Relaxed structures from a DFT study of the aqueous oxidation of the Ge-H bond of GeH2(SiH3)-H (a cluster model of SiGe) by peracetic acid with HF; 3 further explicit waters, its parts already together, one-step oxidation

They can include metastable forms and fragments. Learned potentials proposed many of the starting structures.

The reactants' complex (2 C, 1 F, 1 Ge, 17 H, 6 O and 1 Si atoms, singlet), relaxed in B3LYP-D4 in a continuum of water:
28
pbc="F F F"
Si 0.035 3.218 -0.486
Ge 1.91 2.357 0.716
H 1.654 2.449 2.236
O 0.618 -1.755 0.554
O 1.243 -1.502 -0.703
C 0.57 -0.627 -1.486
C 1.364 -0.305 -2.713
O -0.517 -0.166 -1.206
F -3.324 -2.261 1.019
O -1.165 -3.572 0.028
O -0.246 -0.087 2.705
O -2.277 -0.122 0.917
H -1.233 2.627 0.007
H -0.032 4.692 -0.293
H 0.168 2.946 -1.94
H 3.174 3.184 0.398
H 2.201 0.887 0.372
H -0.057 -2.49 0.346
H 2.193 -1.007 -2.864
H 1.768 0.712 -2.585
H 0.691 -0.303 -3.582
H -2.004 -3.216 0.401
H -1.678 -0.154 0.135
H -1.009 -4.41 0.49
H 0.177 0.775 2.842
H 0.296 -0.528 2.021
H -2.874 -1.309 0.991
H -1.645 -0.032 1.678

The products' complex (2 C, 1 F, 1 Ge, 17 H, 6 O and 1 Si atoms, singlet), relaxed in B3LYP-D4 in a continuum of water:
28
pbc="F F F"
Si 2.523 0.517 1.865
Ge 2.473 -0.185 -0.422
H 0.831 2.162 -1.463
O -0.083 2.507 -1.478
O -1.473 -1.898 -0.045
C -0.738 -1.78 0.934
C 0.046 -2.92 1.514
O -0.535 -0.634 1.556
F 2.469 1.404 -1.339
O -3.092 0.073 -1.13
O -1.6 1.015 -3.241
O -1.519 1.606 0.603
H 2.352 -0.653 2.756
H 3.851 1.136 2.108
H 1.462 1.524 2.095
H 1.206 -0.861 -0.962
H 3.749 -0.861 -0.954
H -0.546 1.987 -2.179
H 0.044 -2.876 2.612
H 1.092 -2.814 1.179
H -0.348 -3.88 1.16
H -1.116 0.274 -3.636
H -2.56 -0.681 -0.785
H -2.83 0.79 -0.518
H -0.974 0.168 1.123
H -2.167 0.606 -2.539
H -0.935 1.991 -0.111
H -1.583 2.28 1.296
